Simulation summary

HSE06-D3(BJ)//r²SCAN+rVV10 gives the etch step CH2F2(g) → CH2F (on 1 N) + F (on 1 Si) (CH2F2 breaking its C-F bond) on bare β-Si3N4(0001) (1.50 nm² cell) (remark: the surface is metastable, as it has a lower form) a calculated band gap of the thin slab before the reaction step, including surface states of 3.77 eV, a highest occupied orbital energy of the initial slab on the absolute vacuum scale of -6.76 eV, an E_LUMO − E_vac of the slab before reaction of -2.99 eV, a calculated E_gap (thin slab, incl. surface states, TS) of 1.39 eV and a calculated thin-slab energy gap with the products still on the surface, taking surface states into account of 2.68 eV.
r²SCAN+rVV10 gives the etch step (*O)3Si(OH) + HF(g) → (*O)2SiF(OH) + *OH (HF breaking the Si-O back bond, with a neighbouring group of the surface as the proton's relay) on amorphous SiO2 with 1.4 free OH per nm² (at the Si that starts bonded to O at 1.62, O at 1.63, O at 1.65 and O at 1.66 Å, whose 1.63 Å bond breaks, 1.45 nm² cell) (remark: one patch of a glass that a learned potential made; one site of one small amorphous model; other bonds change too; the surface is metastable, as it has a lower form) a calculated thin-slab energy gap with the products still on the surface, taking surface states into account of 5.62 eV.
HSE06-D3(BJ)//r²SCAN+rVV10 predicts that the etch step (*Si)(*SiH)2SiH + H2O(g) + H2O(g) → (*Si)(*SiH)SiH(OH) + *SiH2 + H2O(g) (H2O breaking the Si-Si chain bond, with a second H2O as the proton's relay) on Si(110) with a monolayer of H (one on each outermost Si atom) (1.25 nm² cell) (remark: its k-points omit Γ, so the gap may be too wide) has a calculated band gap of the thin slab before the reaction step, including surface states of 2.51 eV, a highest occupied orbital energy of the initial slab on the absolute vacuum scale of -5.54 eV, an E_LUMO − E_vac of the slab before reaction of -3.03 eV, a calculated E_gap (thin slab, incl. surface states, TS) of 2.29 eV, a calculated electronic band gap of the thin slab model at the end of the step, including surface states, with any evolved gas removed of 2.49 eV and a highest occupied energy level of the slab relative to vacuum after the reaction step and removal of any gaseous product of -5.67 eV.
r²SCAN+rVV10 gives the etch step (*Ge)3GeBr + HBr(g) → (*Ge)2GeBr2 + *GeH (HBr breaking the Ge-Ge back bond) on Ge(111) with a monolayer of Br (one on each outermost Ge atom) (1.25 nm² cell) (remark: its k-points omit Γ, so the gap may be too wide) a calculated band gap of the thin slab before the reaction step, including surface states of 1.31 eV, a calculated E_gap (thin slab, incl. surface states, TS) of 1.09 eV and a calculated thin-slab energy gap with the products still on the surface, taking surface states into account of 1.09 eV.